Computed values

At the r2SCAN+rVV10 level, the reaction Si-H + HBr → Si-Br + H2 of one molecule with one Si-H bond in amorphous Si36N22C28H54 (SiCN:H, [H] = 39 at.%) (at one 1.49 Å bond picked for a low product, with the attacked Si bonded to 1 H and 3 N, and the leaving H to 1 Si, in the product) (remark: the glass is a bond-switching model) shows a distance from the molecule-derived Br to the attacked Si site of 2.30 Å. According to r2SCAN+rVV10, the reaction Si-CH3 + HBr → Si-Br + CH4 of one molecule with one Si-CH3 bond in methyl-terminated OSG (SiCOH) with Me/Si ≈ 0.67 (Si27C18O45H54 cell) (at one 1.85 Å bond picked for a low transition state, with the attacked Si bonded to 3 O and 1 C, and the leaving C to 3 H and 1 Si at angles of 110°, 111° and 112° to the bond, in the product) (remark: the glass is a bond-switching model) has a distance from the molecule-derived Br to the attacked Si site of 2.22 Å.